First-principles data

compound, space group, case, method, remark, result
SnGeSSe, P21/m, -, DFT-LDA, doubtful: it includes the strain energy of another functional's geometry, heat of formation -0.37 eV per atom
GeSb2Te4, R-3m, -, DFT (PBE), doubtful, density of states within about 0.2 eV of the Fermi energy 0.322 states/eV per atom
hexagonal PtPb, -, "(11-20)-oriented surface, film thickness 4.3 Å", DFT (PBE), doubtful: it includes the strain energy of another functional's geometry, specific surface energy 0.51 J/m2
ordered WGe0.5Si0.5, P-6m2, "(11-20)-oriented surface, film thickness 4.7 Å", DFT (PBE), doubtful: it includes the strain energy of another functional's geometry, specific surface energy 1.93 J/m2